| formula | symmetry | case | functional | result | experiment |
|---|---|---|---|---|---|
| Al2Co6Fe3In | Immm, No. 71 | - | HSE06 hybrid DFT | DOS near EF (about ±0.4 eV) 0.355 states/eV per atom; degree of spin polarisation around EF -31.77 %; largest single-site spin moment (m_max) 3.279 μB; formation energy referenced to the Fm-3m phases of Co2FeAl and Co2FeIn 15.55 meV atom⁻¹ | - |
| As2OTi6 | C2/m, No. 12 | - | DFT-LDA | DOS near EF (about ±0.4 eV) 0.747 states/eV per atom | - |
| FN5Y6 | - | thin film exposing the (010) face, about 10 Å thick ({110} on the underlying cubic axes) | HSE06 hybrid DFT | E_vac − EF 3.0 eV | - |
| AlCa2GaO5 | P1, No. 1 | - | r2SCAN meta-GGA | formation energy referenced to the Ima2 phases of Ca2Ga2O5 and Ca2Al2O5 1.618 meV atom⁻¹ | - |
| Rh6SnSb | Fm-3m | neutral Rh vacancy, 32-atom cell | PBEsol+DMFT | maximum PM-phase persistent d-shell moment 0.118 μB; largest instantaneous d-electron local moment 1.249 μB | - |
| CaINSr | R-3m, No. 166 | (11-20) surface, 7.7 Å film | HISS | calculated Eg (direct) 2.246 eV | - |
| Ni3Pt5Si8 | Pm, No. 6 | neutral vacant silicon site (site 7 of 8), 32-atom cell, from the pure elements | r2SCAN meta-GGA | formation energy 1.1 eV | - |
| Ru2WZn | Fm-3m, No. 225 | - | r²SCAN-L | DOS near EF (about ±0.2 eV) 0.138 states/eV per atom | - |
| BaGeZn | P63/mmc, No. 194 | (11-20) surface, 8.8 Å film | PET-OMAD-S (machine-learned potential) | surface formation energy 0.7 J/m² | - |
| NbSn4S6Se4 | P3m1 | P substituting for Se (site 3 of 4), 1 in 12 | rVV10 | substitution energy 1.6 eV | - |
| CoGaRuV | F-43m, No. 216 | - | DFT (PBEsol) | DOS near EF (about ±0.2 eV) 0.897 states/eV per atom; mean Fermi velocity ⟨vF⟩ 1.814 10⁵ m/s; degree of spin polarisation around EF 79.91 %; arithmetic mean of the Voigt and Reuss shear moduli 65.39 GPa; aggregate Young's modulus Y (VRH) 179.7 GPa; C11 276.4 GPa | - |
| BiLaNi | P63/mmc, No. 194 | antimony on the bismuth site, 1 in 12 | PET-MAD-S 1.6 (machine-learned potential) | substitution energy -0.8 eV | - |
| SrBi2O6 | P-31m | - | HSE06 hybrid DFT | calculated bandgap 2.7 eV | optical gap 1.93 eV (diffuse reflectance) |
| Al6Y | P4/nbm, No. 125 | zirconium on the yttrium site, 1 in 4 | r2SCAN meta-GGA | unit-cell parameter a 5.828 angstrom; unit cell dimension c 7.804 angstrom; mean dopant-site bond length (CN = 12) 3.122 angstrom; ΔV/V (per-atom volumes) -1.824 % | - |
| Al2Ni3Pt4 | C2/m, No. 12 | gold on the platinum site (next to 4 Al, 4 Ni and 4 Pt), 1 in 16 | HSE06 hybrid DFT | DOS near EF (about ±0.4 eV) 0.549 states/eV per atom | - |
| GeMnTa | P-62m, No. 189 | (10-10) surface, 5.6 Å film | HSE12s | DOS near EF (about ±0.2 eV) 0.634 states/eV per atom; degree of spin polarisation around EF -31.55 %; largest single-site spin moment (m_max) 4.096 μB | - |